According to TM, Si2AsNO in P21, #4 has a strong-absorption onset (α = 10 μm⁻¹) of 3.074 eV, a reflectance at 589 nm of 21.73 %, a n(589 nm) of 2.746, an extinction coefficient κ (λ = 589 nm) of 0.000, a n(193 nm) of 1.859 and an extinction coefficient κ (λ = 193 nm) of 1.590.

At the TPSS level, Sc2VAsO8 in I-4m2 shows a strong-absorption onset (α = 10 μm⁻¹) of 3.658 eV, a reflectance at 589 nm of 15.98 %, a n(589 nm) of 2.332, an extinction coefficient κ (λ = 589 nm) of 0.000, a n(193 nm) of 2.392 and an extinction coefficient κ (λ = 193 nm) of 1.554.

At the DFT (PBEsol) level, Ba3SiS3O2 in Cmm2, #35 shows a strong-absorption onset (α = 10 μm⁻¹) of 3.253 eV, a reflectance at 589 nm of 16.60 %, a n(589 nm) of 2.375, an extinction coefficient κ (λ = 589 nm) of 0.000, a n(193 nm) of 2.159 and an extinction coefficient κ (λ = 193 nm) of 1.872.

At the r2SCANh level, CuAgHgSiSe2Te2 in Aem2 shows a strong-absorption onset (α = 10 μm⁻¹) of 2.100 eV, a reflectance at 589 nm of 34.21 %, a n(589 nm) of 3.754, an extinction coefficient κ (λ = 589 nm) of 0.476, a n(193 nm) of 2.041 and an extinction coefficient κ (λ = 193 nm) of 1.810.

According to DFT (PBEsol), the indium gallium aluminum nitride InGa2Al5N8 in C222, #21 has a strong-absorption onset (α = 10 μm⁻¹) of 3.812 eV, a reflectance at 589 nm of 17.71 %, a n(589 nm) of 2.453, an extinction coefficient κ (λ = 589 nm) of 0.000, a n(193 nm) of 2.699 and an extinction coefficient κ (λ = 193 nm) of 1.372.

At the DFT (PBEsol) level, the titanium platinum indium antimonide Ti2Pt2InSb in I-42d, #122 shows a strong-absorption onset (α = 10 μm⁻¹) of 1.380 eV, a reflectance at 589 nm of 55.51 %, a n(589 nm) of 4.034, an extinction coefficient κ (λ = 589 nm) of 3.306, a n(193 nm) of 1.550 and an extinction coefficient κ (λ = 193 nm) of 2.145.

At the BEEF-vdW level, Rb5CuO2Te in P4/mmm shows a strong-absorption onset (α = 10 μm⁻¹) of 2.387 eV, a reflectance at 589 nm of 15.96 %, a n(589 nm) of 2.324, an extinction coefficient κ (λ = 589 nm) of 0.111, a n(193 nm) of 0.867 and an extinction coefficient κ (λ = 193 nm) of 0.677.

At the rev-vdW-DF2 level, Hf2TiS3Se3 in R3 shows a strong-absorption onset (α = 10 μm⁻¹) of 1.035 eV, a reflectance at 589 nm of 37.37 %, a n(589 nm) of 2.439, an extinction coefficient κ (λ = 589 nm) of 1.937, a n(193 nm) of 1.939 and an extinction coefficient κ (λ = 193 nm) of 1.959.

At the r2SCAN+D3(BJ) level, MgAsSe3 in R-3, #148 shows a strong-absorption onset (α = 10 μm⁻¹) of 2.134 eV, a reflectance at 589 nm of 33.41 %, a n(589 nm) of 3.694, an extinction coefficient κ (λ = 589 nm) of 0.397, a n(193 nm) of 2.511 and an extinction coefficient κ (λ = 193 nm) of 1.696.

At the hybrid DFT (HSE06) level, the magnesium silver indium sulfide Mg2AgInS4 in Fmm2, #42 shows a strong-absorption onset (α = 10 μm⁻¹) of 4.107 eV, a reflectance at 589 nm of 14.29 %, a n(589 nm) of 2.216, an extinction coefficient κ (λ = 589 nm) of 0.000, a n(193 nm) of 2.397 and an extinction coefficient κ (λ = 193 nm) of 0.954.

At the DFT (r2SCAN) level, Cd5Zn3SeTe7 in Pmm2, #25 shows a strong-absorption onset (α = 10 μm⁻¹) of 2.572 eV, a reflectance at 589 nm of 26.37 % and a n(589 nm) of 3.087.

According to AK13, SnZn2Cu4GeSe8 in Amm2, #38 has a strong-absorption onset (α = 10 μm⁻¹) of 1.240 eV, a reflectance at 589 nm of 24.53 %, a n(589 nm) of 2.714, an extinction coefficient κ (λ = 589 nm) of 0.768, a n(193 nm) of 2.294 and an extinction coefficient κ (λ = 193 nm) of 1.539.